Li6OsN4 (P4_2/nmc) by DFT (r2SCAN) => formation energy from the elements -0.51 eV per atom
AlCrF5 (Immm) by r2SCAN+U => formation energy from the elements -3.35 eV per atom